First-principles data

r²SCAN gives a nearest-neighbor Hᵢ–Hᵢ pair in HfZrO₄ in #7 (long-range-ordered alloy) a transition level (2+/0) above E_v of 2.96 eV and a transition level (0/2-) above E_v of 3.18 eV. r2SCAN+rVV10 with HSE06 band edges gives the Thᵢ defect in ThCl₄ in #141 (remark: From another starting structure this defect rearranged the whole cell, so a lower form exists, its energies are upper limits, and its levels may be wrong) a donor level (+/0) above E_v of 4.30 eV, a donor level (+/0) below E_c of 1.02 eV, an acceptor level (0/-) above E_v of 4.62 eV, an acceptor level (0/-) below E_c of 0.69 eV, a double acceptor level (-/2-) above E_v of 4.93 eV and a double acceptor level (-/2-) below E_c of 0.38 eV. r2SCAN+rVV10 with HSE06 band edges gives the N_Te defect in Cu₂HgGeTe₂Se₂ in #5 an acceptor level (0/-) above E_v of 0.06 eV and an acceptor level (0/-) below E_c of 0.36 eV. DD-RSH-CAM gives the V_O defect in BaNb₂O₄ in #57 (Wyckoff position 4d (0.48, 0.65, 0.25)) an acceptor level (0/-) above E_v of 1.20 eV and an acceptor level (0/-) below E_c of 0.36 eV. DD-RSH-CAM predicts that the Br_S defect in Tl₄SiS₄ in #9 (Wyckoff site 4a, x = 0.35, y = 0.35, z = 0.63) has a transition level (+/-) above E_v of 2.03 eV and a transition level (+/-) below E_c of 0.64 eV. HSE06 predicts that the V_Mg defect in MgBeS₂ in #122 has a transition level (2+/0) above E_v of 1.04 eV, a transition level (2+/0) below E_c of 3.14 eV, a transition level (0/2-) above E_v of 1.75 eV and a transition level (0/2-) below E_c of 2.43 eV. HSE06 predicts that the Oᵢ defect in baddeleyite (ZrO₂) has a transition level (2+/0) above E_v of 0.97 eV, a transition level (2+/0) below E_c of 4.24 eV, a transition level (0/2-) above E_v of 2.48 eV and a transition level (0/2-) below E_c of 2.73 eV. r2SCAN with HSE06 band edges predicts that the V_Ag defect in Ag₂BeSnS₄ in #82 (Wyckoff site 2a, x = 0, y = 0, z = 0) has an acceptor level (0/-) above E_v of 0.12 eV and an acceptor level (0/-) below E_c of 1.96 eV.